Simulation summary

Formula & Space group & Case & Theory & a_iso(¹⁷O) [MHz] & Anisotropic part b of the ¹⁷O hyperfine interaction (A∥ = a_iso + 2b) [MHz] & ¹⁷O NQCC [MHz] & Site spin magnetisation (Voronoi-cell integration) [electrons] \\
\hline
monoclinic zirconium dioxide & P21/c, #14 & pair made of Si replacing Zr and a native O interstitial, charge +1, spin 1/2, about C1 symmetry, nucleus: O with 4 Zr at 2.13 to 2.27 Å, 3.62 Å from the atom with the most spin & DD-PBE0 on HSE06 geometries & -4.31 & -3.11 & -0.77 & 0.017 \\